Calculated properties

According to r²SCAN, a (11$\bar{2}$1)-oriented ThMnCo$_{4}$ surface (space group P$\bar{6}$m2, no. 187) has a surface energy γ of 1.91 J/m².
At the r²SCAN+U level, Cu$_{2}$NiO$_{2}$ (space group C2/c, no. 15) (remark: without scattering by spins) shows a κ$_{L}$ along a at 300 K (BTE, r2SCAN+U) of 4.56 W/m-K, a b-axis lattice thermal conductivity κ$_{l}$ at T = 300 K from Boltzmann transport theory at the r²SCAN+U level of 3.23 W/m-K, a phonon thermal conductivity in the c direction at 300 K from the BTE with r2SCAN+U force constants of 6.73 W/m-K, a maximum directional κ$_{L}$ at 300 K from the r2SCAN+U phonon Boltzmann transport equation of 8.73 W/m-K and a r2SCAN+U BTE mean phonon thermal conductivity at 300 K neglecting phonon-isotope scattering of 5.57 W/m-K.
According to r²SCAN, KYSiS$_{4}$ (space group P2$_{1}$, no. 4) has a volume per atom of 24.8 Å^3/atom.
At the derived from displacements and Berry phases for the dielectric response (r²SCAN+U+rVV10) level, Li$_{7}$W$_{5}$O$_{16}$ (space group P1, no. 1) shows a wavenumber of the lowest infrared-active vibration of 45 1/cm.